Computed values

According to DFT-LDA, C substituting for N (next to 1 Si) in ZnSiN2 (R3m) (1 in 14) (remark: doubtful: it includes the strain energy of another functional's geometry) has a substitution energy of 4.07 eV.
According to DFT (PBEsol), chlorine incorporated on the oxygen sublattice (4-fold site) in Ta2NaKO6 (P4/mmm, #123) (substitution level 1/24) has a substitution energy of 3.67 eV.
According to DFT (PBEsol), Cu substituting for Zn in Li2ZnGe (F-43m) (1 in 8) has a substitution energy of -0.41 eV.
At the RPBE level, germanium incorporated on the aluminum sublattice (site 2 of 2) in Al2GaInN4 (Pm, #6) (substitution level 1/8) (remark: doubtful: it includes the strain energy of another functional's geometry) shows a substitution energy of 3.93 eV.
At the r2SCAN meta-GGA level, nitrogen incorporated on the carbon sublattice in SiC (I-4m2, #119) (biaxial ε∥ = +1% on (001), doping level 1/27) (remark: doubtful: it includes the strain energy of another functional's geometry) shows a substitution energy of -0.42 eV.
At the PET-OMat-S (machine-learned potential) level, lead incorporated on the indium sublattice in cubic spinel In2CdO4 (substitution level 1/8) shows a substitution energy of 2.06 eV.
According to MACE-MPA-0 (machine-learned potential), niobium incorporated on the ruthenium sublattice in RuO2 (P42/mnm, #136) (substitution level 1/8) has a substitution energy of -4.19 eV.
According to r2SCAN meta-GGA, vanadium incorporated on the titanium sublattice in TaTiC2 (Pmmn, #59) (substitution level 1/8) has a substitution energy of 1.26 eV.